Compound; Case; Functional; Remark; Result
(CH3)3CN ligand dissociation Mo((CH3)3CN)2Cl2* → Mo((CH3)3CN)Cl2* + (CH3)3CN* on molybdenum(110) at an O precoverage of 11.4 nm⁻²; 1.75 nm² surface supercell; rev-vdW-DF2; "this method missed its lab check on clean surfaces' barriers; the layer has a lower arrangement that the search missed; the layer rearranges into a higher form than its reference, and a lower one may exist; the clean surface was searched harder than the layer"; TS energy shift, covered minus clean surface, gas-referenced 4.02 eV
V_Si near the Si3N4/Si(001) interface; 1.2 Å into Si from interface 1, site bonded to 2 N and 2 Si; HSE06; "one site in one model; shallow levels aren't counted; the defect moves or rebonds away from this site; includes a wider rearrangement of the stack; its rebonding leaves an atom further out short of a bond"; "stable charge state at the Si VBM 0.00 e; charge state of lowest formation energy at the Si conduction band minimum -1 e"
SnSSe (S-Sn-Se from the bottom) on SnS2 bilayer sliding from AbC AcB to AbC BaC stacking; stacking order: bottom → top, anions: uppercase, in-plane lattices: strained to match; optB86b-vdW; not checked against measurements; "cell parameter a 3.709 Å; change in the electrostatic potential offset (upper vacuum plateau minus lower) -49.9 mV; reversible 2D polarisation P⊥ (half the absolute change in perpendicular dipole moment per unit area) 0.221 pC/m"
O vacancy near the interfaces of HfO2 over SiO2 on Si(110); within the amorphous SiO2 layer adjoining the upper (110) silicon surface, at a distance of 1.2 Å from interface 1, 2 Si in the site's first shell; HSE06; "one site in one model; this method missed its lab check"; a_iso (29Si, atom with the most spin, q = +1) -247.1 MHz
monoclinic HfO2; interstitial Ir (Ir_i), charge +2, spin 1/2, about Ci symmetry, nucleus: O with 1 Ir at 2.01 Å and 3 Hf at 2.13 to 2.23 Å, 2.01 Å from the atom with the most spin, mean of 2 alike; DD-PBE0 on HSE06 geometries; -; "a_iso(¹⁷O) -2.22 MHz; anisotropic part b of the ¹⁷O hyperfine interaction (A∥ = a_iso + 2b) -3.58 MHz; electric quadrupole interaction constant eQV_zz/h of O-17 -4.98 MHz; spin-up minus spin-down electron count in the atom's Voronoi cell 0.017 electrons"
Pca2₁ Hf0.5Zr0.5O2 with Sr on 6.25% and Nb on 12.5% of the cation sites; zero external stress, single Hf13Zr13Nb4Sr2O64 SQS cell, concerted ferroelectric switching via tetragonal geometry; r2SCAN+rVV10; -; "average relative displacement of anions and cations on polarization reversal 0.546 Å; anion effective charge Z_eff averaged over its displacement -1.97 e"
fcc Cu Σ5(210)[001] STGB (W on a host site at the boundary); 0.14 nm² of boundary per W atom, tensile test along the boundary normal at T = 0 K, in-plane lattice constants held fixed, 30-site bicrystal, shortest in-plane dimension 3.6 Å, boundary separation 12 Å, zero strain at the length of the solute-free bicrystal; r²SCAN; -; "d(Cu–Cu) of the most-stretched pair at the stress maximum 3.33 Å; largest empty-sphere radius at the maximum stress, measured to nuclear centers 2.2 Å; largest lateral relative displacement of neighbouring atom pairs at maximum stress 0.1 Å"
monoclinic HfO2(010) between TiN(001) electrodes with 7.5 more O per nm²; "Hf atom (bonded to 7 O at 2.05 to 2.40 Å and 1 F at 2.69 Å; bonded to the added F; 3.2 Å into the monoclinic HfO2(010) from the electrode's outer plane) at interstitial F (0.6 Å outside the electrode's outer plane) in a stack"; LAK ΔSCF on r2SCAN geometries; "atoms' shifts narrowly missed their lab check; one small model of the interface; includes a wider rearrangement of the stack; atoms move off their sites; the frozen core made Hf's shifts 21% too large in test molecules"; Hf 4f BE shift vs. the same atom without the defect 0.25 eV
amorphous indium-gallium oxide (2:1 In:Ga); O atom (neighbours Ga at 1.87 Å (which has 4 O), In at 2.10 Å (6 O), In at 2.13 Å (6 O)), quench 5, defect-free, rearranged to lower energy, 1 eV broadening, energies calibrated to expt. ZnO peak; r2SCAN with half a core hole; "not checked against measurements; a learned potential made the glass"; "maximum cross-section σ_max of the 1st of 4 O K-edge absorption peaks 0.82 Mb; absolute height of the 2nd of 4 peaks in the oxygen K-edge absorption spectrum 0.93 Mb; O K-edge absorption cross section at the 3rd of 4 peaks 1.06 Mb; O K-edge XAS peak cross-section (peak 4 of 4) 0.79 Mb"
O_i near the SiO2/Al0.25Ga0.75N interfaces (polar faces of Al0.25Ga0.75N); 0.3 Å into the amorphous SiO2 from interface 2, the N face, (000-1), of Al0.25Ga0.75N against SiO2, bonded to 1 Ga + 1 O + 1 Si at charge +2, bonded to 1 Ga + 1 Si at charge -2; HISS; "one site in one model; the defect moves or rebonds away from this site; its depth differs with its charge; the same calculation in HSE06 missed its lab check"; effective correlation energy U (negative for negative-U behavior), charge state 0 3.12 eV
short-circuited TaN(111)/Pca2_1-Hf0.5Zr0.5O2(001)/TaN(111) heterostructure with each electrode terminated by its Ta plane; 8 cation planes thick, ordered alloy, rock-salt TaN strained to fit the film, abrupt single-domain model, polarization counted from cubic fluorite, with 1/2 O removed and 1/2 N added for each outermost cation at its top interface, polarized toward the top interface; HSE06 band edges on the r2SCAN+rVV10 line-up; "this method missed its lab check; an electrode reconstructed; a band edge is near the Fermi level in r2SCAN+rVV10, so carriers may spill into the film; electrons in the film probably pin an interface's barrier"; "φBn at the interface where P points from the electrode into the film 1.37 eV; electron barrier Φe at the interface with positive bound polarization charge 0.60 eV; hole Schottky barrier height with polarization pointing away from the interface 4.38 eV; p-type Schottky barrier with polarisation pointing towards the interface 5.15 eV"
clean (111) surface of nickel; "N atom (in C6H18N3Ti; bonded to 2 C and Ti; one of 2 alike) of the adsorbed product of the step Ti(NMe2)4 → Ti(NMe2)3* + NMe2*, 1.20 nm⁻² coverage"; r2SCAN on r2SCAN+rVV10 geometries; "the product may have lower forms; the hole is probably overscreened in this small cell"; "q_Bader(N) with the core hole (hole charge included) -1.18 e; gain in QTAIM electron population of the adsorbate due to the core hole (exaggerates the charge transfer) 0.71"
Si dangling bond (backed by two O and one Si) with added S near the interface of SiO2 on Si(001) (model 2); d_int = 0.9 Å (in a-SiO2, from interface #1); r²SCAN; "one site in one model; shallow levels aren't counted; a lower structure may be missing; the passivant also bonds to other atoms; includes a wider rearrangement of the stack; its rebonding leaves an atom further out short of a bond"; "stable charge state at the Si VBM 0.00 e; charge state of lowest formation energy at the Si conduction band minimum -1 e"
β-Si3N4(0001) with 6.0 NH2 and 6.0 NH per nm²; "band of the C-C stretch of CH2 bonded to C and Ru (mixed with the C-C stretch of CH3 bonded to C; the lower in wavenumber of 2 such; one mode per cell) at the reacting site after the step Ru(dmbd)(CO)3 → Ru(dmbd)(CO)2* + CO (dmbd = 2,3-dimethylbutadiene), 1.5 nm² cell"; r2SCAN+rVV10; "such values missed their lab check in r2SCAN+rVV10; the product may have lower forms"; "vibrational frequency in the harmonic approximation 1272 cm⁻¹; harmonic frequency with H replaced by D 1300 cm⁻¹"
bare m-ZrO2(-111) surface; "surface O atom (bonded to 2 Zr, and to Sn of the adsorbate; 0.1 Å above the adsorbate-free surface's top heavy atom) beside intact adsorbed Sn(NMe2)4, 0.75 nm⁻² coverage"; PBEsol ΔSCF on r2SCAN+rVV10 geometries; its lab check passed, but had no case like this; "binding energy Eb of the oxygen 1s level with respect to the vacuum level of the surface without adsorbates (calibrated to one measured line) 534.67 eV; XPS chemical shift of O 1s from the substrate component -0.67 eV"
amorphous multicomponent oxide with In, Ga and Zn cations in a mole ratio of 2:1:3; "O atom (bonded to 1 In, 2 Ga and 1 Zn; 3.18 Å from the defect) at interstitial H (charge -1; as a hydroxyl; nearest metals Zn at 2.5 Å, Zn at 2.5 Å, In at 2.7 Å, Ga at 2.7 Å and Zn at 3.2 Å)"; r²SCAN; "such values missed their lab check; a learned potential made the glass; it may ionize in a larger cell; metals trap two of the electrons, and in HSE06 such forms are almost never as stable as charge +1"; "oxygen-17 quadrupolar coupling C_Q -1.39 MHz; electric field gradient asymmetry parameter 0.64"